Calculated properties

Q: What does r²SCAN+rVV10 give for vanadium on the Bi site (next to 3 S) in sulphotsumoite (Bi$_3$Te$_2$S) (1 out of 18)?
A: The unit cell dimension a is 4.285 Å, the cell length c is 23.78 Å, the average bond length at the dopant site (3 nearest neighbors) is 2.407 Å and the per-atom volume change ΔV/V$_0$ is -1.789 %.

Q: What does MS-PBEl give for neutral antisite Hf on the In sublattice in Hf$_3$Zr$_3$In (space group P6$_3$/m, hexagonal) (28-atom supercell, elemental reference states) (remark: doubtful: it includes the strain energy of another functional's geometry)?
A: The E$_f$ is 0.54 eV.

Task: estimate the HSE06 result for a (001) film of YPt$_4$Ge (approximately 14 Å thick, indexed in the ordered unit cell, with Lu on the outermost Y sites).
Answer: computed energy gap 0.00 eV

Q: What does r2SCAN give for the (010) surface of MgCd2STe2 (space group Cm) (6.6 Å film)?
A: The computed energy gap is 2.39 eV.

Task: estimate the r²SCAN+SOC result for neutral antisite Sb on the In sublattice (next to 3 P and 1 Sb) in In$_5$P$_2$As$_2$Sb (space group Cm, monoclinic) (30-atom supercell, elemental reference states) (remark: doubtful: it includes the strain energy of another functional's geometry).
Answer: E$_f$ 2.05 eV

Q: What does r2SCAN give for Zn substituting for Ga in Nb2GaC MAX phase (space group P63/mmc) (1 in 8)?
A: The density of states N(E) averaged over approximately E$_F$ ± 0.4 eV is 0.387 states/eV per atom.

Q: What does HSE06 give for Te substituting for S (next to 2 Cu and 2 Ge) in Cu2GeS3 (space group Imm2) (1 in 15)?
A: The density of states N(E) averaged over approximately E$_F$ ± 0.4 eV is 0.010 states/eV per atom.

Task: estimate the MS-PBEl result for Sr2CuSO2 (space group Immm) (remark: doubtful: it includes the strain energy of another functional's geometry).
Answer: mixing energy relative to Sr$_2$CuO$_3$ and Sr$_2$CuS$_3$ in the Immm structure 224.5 meV/atom

Task: estimate the optB86b-vdW result for a neutral O interstitial in HfGeO$_4$ (space group C2/c, monoclinic) (24 atoms per supercell).
Answer: computed maximum gap around the Fermi energy 4.258 eV and computed energy gap between occupied and unoccupied states 4.258 eV

Task: estimate the r²SCAN+D3(BJ) result for a neutral In interstitial in La$_4$InTe$_3$ (space group I4/mmm, tetragonal) (32 atoms per supercell).
Answer: density of states N(E) averaged over approximately E$_F$ ± 0.4 eV 0.485 states/eV per atom

Task: estimate the HLE17 result for the (11$\bar{2}$0) NbAu$_2$ surface (space group P6/mmm, hexagonal) (film thickness 4.6 Å) (remark: doubtful: the run may have ended in a false, metastable or unconverged electronic or spin state).
Answer: density of states N(E) averaged over approximately E$_F$ ± 0.2 eV 1.384 states/eV per atom

Task: estimate the LDA result for Nb on the Sn site in stannite Cu$_2$HgSnSe$_4$ (1 out of 4) (remark: doubtful).
Answer: net spin magnetization integrated over the cell 0.370 μ_B and maximum atom-resolved spin moment 0.175 μ_B

Task: estimate the PET-OMat-S+D3(BJ) (machine-learned potential) result for Cd$_3$ZnSSe$_3$ (space group Amm2, orthorhombic).
Answer: cell volume per atom 26.2 Å3/atom

Task: estimate the AM05 result for Rh$_2$NiSn (space group Fm$\bar{3}$m, cubic) (remark: doubtful: the average over energy may be far from the value at the Fermi level itself, and can even change the other way).
Answer: spin polarization near the Fermi level -43.29 %

Task: estimate the r2SCAN result for SrAg$_2$Te$_2$ (space group P$\bar{3}$m1, trigonal).
Answer: m$_h$* (harmonic average over directions) 0.266 m₀

Q: What does PBEsol+DMFT give for a sheet of MnS6F2 (space group C2/m) (2 layers) (remark: not the ground state)?
A: The maximum dynamically screened moment of a d shell in the paramagnetic state is 4.899 μ_B and the instantaneous d-shell moment (maximum over sites) is 4.910 μ_B.

Q: What does HSE06 give for neutral antisite Hg on the S sublattice (site 1 of 4) in Cd$_6$HgS$_4$Se$_3$ (space group R3m, rhombohedral) (42 atoms per supercell)?
A: The computed maximum gap around the Fermi energy is 1.182 eV, the computed energy gap between occupied and unoccupied states is 0.000 eV and the maximum atom-resolved spin moment is 0.000 μ_B.

Q: What does PET-MAD-S 1.6 (machine-learned potential) give for Zn on the Ag site in Y$_2$PdAg (space group Fm$\bar{3}$m, cubic) (1 out of 8)?
A: The substitution energy is -0.13 eV.

Q: What does PBEsol give for C on the O site (next to 1 Sn) in Ruddlesden-Popper Ba$_2$SnO$_4$ (space group I4/mmm, tetragonal) (dopant: C, 12.5%)?
A: The net spin magnetization integrated over the cell is 2 μ_B and the maximum atom-resolved spin moment is 1.163 μ_B.

Q: What does r²SCAN+D3(BJ)-ATM+SOC give for HfZr$_3$Ti$_4$N$_8$ (space group R3m, rhombohedral) (remark: doubtful: it includes the strain energy of another functional's geometry)?
A: The ΔH$_f$ is -1.95 eV atom⁻¹.

Q: What does PBEsol give for Se on the W site in wolframite-type MgWO$_4$ (space group P2/c, monoclinic) (1 out of 8)?
A: The substitution energy is 6.95 eV.

Q: What does HSE06 give for the (10-10) surface of Ta4Nb5 (space group P-3m1) (16.1 Å film) (remark: doubtful: it includes the strain energy of another functional's geometry)?
A: The surface energy γ is 2.68 J m⁻².

Q: What does r2SCAN give for the (10$\bar{1}$0) Ru$_5$Co surface (space group R32, rhombohedral) (film thickness 5.3 Å) (remark: doubtful)?
A: The magnetic moment per atom is 0.61 μB per atom.

Task: estimate the r²SCAN+D3(BJ)-ATM result for a neutral Mg-site vacancy (next to 12 Mg) in Mg$_7$In (space group Fm$\bar{3}$m, cubic) (64 atoms per supercell).
Answer: density of states N(E) averaged over approximately E$_F$ ± 0.4 eV 0.388 states/eV per atom

Task: estimate the BEEF-vdW result for the (11$\bar{2}$0) CoPt$_2$Cu surface (space group R$\bar{3}$m, rhombohedral) (film thickness 13.4 Å).
Answer: electron work function 5.00 eV

Task: estimate the mBEEF result for In$_2$MnHf$_2$S$_6$ (space group C2/m, monoclinic).
Answer: magnetic moment per atom 0.45 μB per atom

Task: estimate the PBEsol result for Ti$_4$C$_2$SSe (space group P$\bar{6}$m2, hexagonal).
Answer: density of states N(E) averaged over approximately E$_F$ ± 0.4 eV 0.301 states/eV per atom

Q: What does HSE06 give for SrTi$_2$O$_5$ (space group C2, monoclinic)?
A: The computed maximum gap around the Fermi energy is 3.673 eV and the computed energy gap between occupied and unoccupied states is 3.673 eV.

Task: estimate the HSE06 result for PbCd$_2$Hg$_2$Se$_5$ (space group P1, triclinic).
Answer: computed maximum gap around the Fermi energy 1.449 eV and computed energy gap between occupied and unoccupied states 1.449 eV

Task: estimate the r2SCAN result for the (100) PuOCl surface (space group P4/nmm, tetragonal) (film thickness 3.9 Å) (remark: doubtful: it includes the strain energy of another functional's geometry).
Answer: surface energy γ 0.43 J m⁻²

Q: What does r²SCAN+D3(BJ) give for Hf$_2$ZrS$_3$Se$_3$ (space group R3, rhombohedral)?
A: The ΔH$_f$ is -1.73 eV atom⁻¹.

Task: estimate the HSE06 result for Pt on the Au site in A15 Ta$_3$Au (1 out of 8).
Answer: density of states N(E) averaged over approximately E$_F$ ± 0.4 eV 0.856 states/eV per atom